Computed values

KAuC2 in P4/mmm by RPA@r2SCAN => E_f 0.1 eV atom⁻¹
Zn4SSe3 in Cm, -0.5% biaxial strain in the (001) plane by HSE => computed band gap 2.6 eV
trigonal BaLaZn2Ge2 in P-3m1, No. 164 by GGA-PBEsol => lowest q = 0 optical phonon frequency ν_opt (minus sign if imaginary) 66.64 1/cm, basal-plane ρe-ph at 300 K 70.76 μΩ-cm, e-ph resistivity at 300 K (I ∥ c) 298.9 μΩ-cm, electron-phonon coupling strength λ 0.491, 300 K electron mean free path 2.672 nm
monoclinic GaAl2N3 in Cc, No. 9 by r2SCAN+SOC => average volume per atom 11 Å^3/atom
rhombohedral KN3 in R-3m, No. 166 by HSEsol => computed band gap 5.5 eV
tetragonal ScAlN2 in P4/mmm, No. 123 by sX-LDA => average volume per atom 10 Å^3/atom
NiTa2O6 in C2/m by GGA-PBEsol => effective mass of electrons 3.91 mₑ
tetragonal CdHg2Zn2S5 in I-4m2, No. 119 by Stillinger-Weber (force field) (remark: without LO-TO splitting) => top zone-centre optical mode 442 1/cm